DFT results

ordered In0.5Ga0.5AlO3 [R3] (+1.6% biaxial strain in the (0001) plane) was studied in GGA-PBE, where its ε_⊥ (normal to the (0001) plane) equals -1.020 %.